Calculated properties

| formula | system | functional | remark | quadrupole coupling C_Q of ¹¹⁵In [MHz] |
|---|---|---|---|---|
| low-density a-InGaZnO$_4$ model with ρ = 5.24 g·cm⁻³ | In atom (bonded to 6 O; 3.42 Å from the defect) at an O vacancy holding two H (charge +2; as one H on metal and a hydroxyl; the missing O was bonded to 2 Ga and 1 Zn; nearest metals Ga at 1.9 Å, Ga at 1.9 Å, Zn at 2.6 Å, In at 3.6 Å and Ga at 3.8 Å) | LAK on r²SCAN geometries | such values missed their lab check, which had only other elements; a learned potential made the glass | -342 |